Simulation summary

DFT-r2SCAN run on Mo₂Ti₃Si₂C₇ (R3m), -1.5% equibiaxial strain in (0001) finished: energy relative to the unstrained structure = 5.777 meV per atom, mean biaxial stress (tension positive) = -5.161 GPa
DD-RSH-CAM run on ordered PbCdS₀.₅Se₁.₅ (Pm), shear strain of +3.6% between the [001] and [010] directions finished: calculated band-gap energy = 0.90 eV